Calculated properties

When the interface of In₀.₁₂₅Ga₀.₈₇₅As₀.₈₁₂₅P₀.₁₈₇₅ with Al₀.₇₅Ga₀.₂₅As, coherently strained to (001)-oriented GaAs is calculated with HSE06+SOC, the conduction band offset of Al₀.₇₅Ga₀.₂₅As with respect to In₀.₁₂₅Ga₀.₈₇₅As₀.₈₁₂₅P₀.₁₈₇₅ is 0.278 eV, the valence band offset of In₀.₁₂₅Ga₀.₈₇₅As₀.₈₁₂₅P₀.₁₈₇₅ with respect to Al₀.₇₅Ga₀.₂₅As is 0.381 eV, the calculated bandgap of In₀.₁₂₅Ga₀.₈₇₅As₀.₈₁₂₅P₀.₁₈₇₅ is 1.30 eV and the calculated bandgap of Al₀.₇₅Ga₀.₂₅As is 1.96 eV.

We ran r²SCAN on La2Y2O5(O2) (space group P-3m1) and found that its magnetic moment is 0.0 Bohr magnetons per atom.

When a MoP(101̄1) contact on HgCdO₂(111̄) is calculated with r2SCAN+rVV10 with HSE06 band edges (remark: this method failed a lab check: a barrier's change between two metals on one substrate), the n-type Schottky barrier is -0.123 eV and the p-type Schottky barrier is 1.97 eV.

When the Ti₂O(0001)/zinc-blende BN(110) interface is calculated with r2SCAN+rVV10 (remark: this method failed a lab check: work of separation), the work of separation is 3.89 J/m².

We ran r2SCAN+rVV10 with HSE06 band edges on Fm-3m MgO(100) on I-42d MgGeP2(001), fit 2 and found that its valence band offset of MgO with respect to MgGeP₂ is -1.05 eV and its conduction band offset of MgO with respect to MgGeP₂ is 3.56 eV.

We ran r2SCAN+rVV10 on the TaTe₄(110)/NaCl(110) interface, fit 2 (remark: this method failed a lab check: work of separation) and found that its work of separation is 0.189 J/m².

We ran r2SCAN+rVV10 on Ba₂LaN₂Br (space group P3̄m1) and found that its cell volume per atom is 25 Å^3/atom.

We ran r2SCAN+rVV10 on the orthorhombic CaSnO₃(100)/CuInS₂(110) interface and found that its work of separation is 1.22 J/m², its minimum distance across the interface d_min is 2.14 angstrom and its interface dipole is -0.146 eV.

We ran r2SCAN+rVV10 on P42/mnm MoO2(001) on Fd-3m Y2Ti2O7(100) (remark: this method failed a lab check: work of separation) and found that its work of separation is 1.59 J/m².

When a PtGe(001) contact on NaCl(100) is calculated with r2SCAN+rVV10 with HSE06 band edges (remark: this method failed a lab check: a barrier's change between two metals on one substrate), the n-type Schottky barrier is 3.20 eV and the p-type Schottky barrier is 3.48 eV.

When a (013)-oriented TaCoSi surface (space group Pnma) (spin polarization neglected) is calculated with PBEsol, the surface energy per unit area is 3.0 J/m².

We ran r2SCAN+rVV10 on the PdTe(101̄0)/La₂SiO₅(010) interface and found that its minimum distance across the interface d_min is 2.10 angstrom and its interface dipole is 0.688 eV.

When the LiI(110)/ScNiBi(110) interface, fit 2 is calculated with r2SCAN+rVV10, the work of separation is 1.10 J/m², the minimum distance across the interface d_min is 2.67 angstrom and the interface dipole is -0.892 eV.

When F-43m ZnTe(111)B on R-3m KErTe2(0001) is calculated with r2SCAN+rVV10 with HSE06 band edges (remark: 4f levels left out), the valence band offset of ZnTe with respect to KErTe₂ is 0.671 eV and the conduction band offset of ZnTe with respect to KErTe₂ is 1.06 eV.

When the BaSe(100)/monoclinic HfZrO₄(001) [ferroelectric hafnia (100)] interface is calculated with r2SCAN+rVV10, the work of separation is 0.851 J/m², the minimum distance across the interface d_min is 2.56 angstrom and the interface dipole is -1.53 eV.

When the PbF₂(111)/Ge₄As₂Te₇(0001) interface is calculated with r2SCAN+rVV10, the work of separation is 0.349 J/m², the minimum distance across the interface d_min is 3.44 angstrom and the interface dipole is -0.0799 eV.

We ran r2SCAN+rVV10 on the YGe₃(021)/SiGe(110) interface and found that its minimum distance across the interface d_min is 2.36 angstrom and its interface dipole is -0.0333 eV.

We ran r2SCAN+rVV10 on the LaOCl(001)/Si(100) interface and found that its minimum distance across the interface d_min is 2.35 angstrom and its interface dipole is -0.815 eV.

When Nb(110) on Ca-ended CaZrO3(010) (orthorhombic perovskite structure) is calculated with r2SCAN+rVV10, the interfacial separation is 2.39 angstrom.

We ran r2SCAN+rVV10 with HSE06 band edges on ML Sb₂Te₃ in contact with Cu(110) (remark: the sheet didn't stay whole; this method failed a lab check: a barrier's change between two contacts, against spectra) and found that its n-type Schottky barrier is -0.291 eV and its p-type Schottky barrier is 1.03 eV.

We ran r2SCAN with HSE06 band edges on a NiAs/InAs(001) Schottky junction (remark: this method failed a lab check: a barrier's change between two contacts on one III–V crystal; this method failed a lab check: a barrier's change between two nitrides or other such compounds on Si or Ge) and found that its n-type Schottky barrier is -0.397 eV and its p-type Schottky barrier is 0.647 eV.

When orthorhombic CaSnO₃(001) on a Ba₂MgWO₆(110) substrate, fit 2 is calculated with r2SCAN+rVV10 with HSE06 band edges, the valence band offset of CaSnO₃ with respect to Ba₂MgWO₆ is -0.847 eV and the conduction band offset of CaSnO₃ with respect to Ba₂MgWO₆ is -0.928 eV.

We ran r2SCAN with HSE06 band edges on a NiSb/BeTe(001) Schottky junction (remark: this method failed a lab check: a barrier's change between two contacts on one III–V crystal; this method failed a lab check: a barrier's change between two nitrides or other such compounds on Si or Ge) and found that its n-type Schottky barrier is 1.80 eV and its p-type Schottky barrier is 0.606 eV.

When NaF(100) on an In₂Ge₂O₇(010) substrate is calculated with r2SCAN+rVV10 with HSE06 band edges, the valence band offset of NaF with respect to In₂Ge₂O₇ is -1.39 eV and the conduction band offset of NaF with respect to In₂Ge₂O₇ is 3.57 eV.

We ran r2SCAN+rVV10 with HSE06 band edges on a TiIr₃(100) contact on CdF₂(111), fit 3 (remark: this method failed a lab check: a barrier's change between two metals on one substrate) and found that its n-type Schottky barrier is 0.349 eV and its p-type Schottky barrier is 4.88 eV.

When the hexagonal NbN(101̄1)/MgAl₂O₄(110) interface, fit 2 is calculated with r2SCAN+rVV10, the minimum distance across the interface d_min is 1.96 angstrom and the interface dipole is 0.422 eV.

When SrCl₂(111) on a Ge₂Sb₂Te₅(0001) substrate is calculated with r2SCAN+rVV10 with HSE06 band edges, the valence band offset of SrCl₂ with respect to Ge₂Sb₂Te₅ is -3.31 eV and the conduction band offset of SrCl₂ with respect to Ge₂Sb₂Te₅ is 3.00 eV.

When a film of Pt₃Ir on amorphous HfSiO₄ is calculated with r²SCAN (remark: a learned potential made the glass), the Φm of the separated electrode is 5.33 eV and the unrelaxed work of separation is 0.686 J/m².

We ran r2SCAN+rVV10 on the MgCl₂(0001)/ZrS₃(001) interface and found that its work of separation is 0.207 J/m², its minimum distance across the interface d_min is 3.50 angstrom and its interface dipole is 0.0194 eV.

We ran r2SCAN+rVV10 with HSE06 band edges on SrF₂(110) on a CsCl(110) substrate and found that its valence band offset of SrF₂ with respect to CsCl is -2.47 eV and its conduction band offset of SrF₂ with respect to CsCl is 0.00822 eV.

We ran r2SCAN+rVV10 on the Al(111)/TaB₂(0001) interface, fit 4 and found that its work of separation is 4.03 J/m², its minimum distance across the interface d_min is 2.63 angstrom and its junction contact potential is -0.877 eV.

When the RbLuO₂(0001)/RbTmO₂(0001) interface, fit 2 is calculated with r2SCAN+rVV10, the work of separation is 1.63 J/m², the minimum distance across the interface d_min is 2.88 angstrom and the interface dipole is -0.0624 eV.